Task: estimate the r²SCAN result for caesium metavanadate (CsVO<sub>3</sub>) in Pbcm.
Answer: density 3.97 g/cm³, energy above competing phases -24 meV/atom and cohesive energy 5.33 eV/atom

Task: estimate the r²SCAN+rVV10 result for BeSe<sub>2</sub>Zn in R3m.
Answer: net moment 0.00 μB/atom

Task: estimate the r²SCAN+rVV10 result for the (112) surface of Ba4PtP2 in I-42d.
Answer: surface energy 0.69 J/m2

Q: What does r²SCAN+U give for Gd<sub>7</sub>Mo<sub>6</sub>O<sub>30</sub>Sc in R-3 (temperature: 300) (remark: without scattering by spins)?
A: The lattice thermal conductivity in its best direction at 300 K by the Boltzmann equation in r2SCAN+U is 1.54 W/(m K), the mean lattice thermal conductivity with one isotope of each element at 300 K by the Boltzmann equation in r2SCAN+U is 1.50 W/(m K), the lattice thermal conductivity along a at 300 K by the Boltzmann equation in r2SCAN+U is 1.48 W/(m K), the lattice thermal conductivity along b at 300 K by the Boltzmann equation in r2SCAN+U is 1.48 W/(m K) and the lattice thermal conductivity along c at 300 K by the Boltzmann equation in r2SCAN+U is 1.54 W/(m K).